GaLiSeS (I212121) by DFT-r2SCAN -> mean electron mass 0.33 electron masses
ZrGeSSe3 (Cmc21) by rVV10 (remark: doubtful) -> mean electron mass 0.44 electron masses
cesium tetrafluoroarsenate(III) (C2) by HSEsol+SOC -> mean electron mass 1.27 electron masses
Ag2TeI6 (P-31m) by r²SCAN+D3(BJ) (remark: doubtful) -> mean electron mass 0.56 electron masses